DFT results

Formula & Space group & Case & Theory & Remark & Result \\
\hline
PtAu$_{2}$ & I4/mmm & $\mathrm{Ni_{Pt}}$ center, 1 in every 9 substituted & r²SCAN+rVV10 & - & DOS within ~0.4 eV of E$_{F}$ 0.502 states/eV per atom \\
Cu$_{5}$Si$_{2}$S$_{7}$ & C2 & neutral $\mathrm{S_{i}}$ center, supercell size: 28 atoms & PBEsol & doubtful: it relaxed to a cell whose proportions differ from the given one's by over 8% & DOS within ~0.4 eV of E$_{F}$ 0.360 states/eV per atom \\
Au$_{5}$In & P4/mmm & $\mathrm{Ni_{Au}}$ center (next to 9 Au and 1 In), 1 in every 20 substituted & PBEsol & - & substitutional energy 0.5 eV \\
EuCuOSe & P4/nmm & - & PBEsol & - & cell volume per atom 17 Å3/atom \\
Pt4Ni3Ga & I4/mmm & (100) surface, 9.6 Å film & HSE12s & - & calculated electronic band gap 0.0 eV \\
Ca4S3OCl4 & C2 & - & HSE06+D3 & - & average distance between each O atom and its closest neighbour 1.680 Å; average distance between each S atom and its closest neighbour 1.934 Å \\
defect wurtzite HC$_{2}$N$_{3}$ & - & - & HSE06 & - & cell volume per atom 6 Å3/atom \\
BaAl2O4 & P6322 & As substituting for O (5-fold site), 12.5% As & r²SCAN+D4 & - & M$_{tot}$ per cell 1 μ_B; maximum local spin moment 0.460 μ_B \\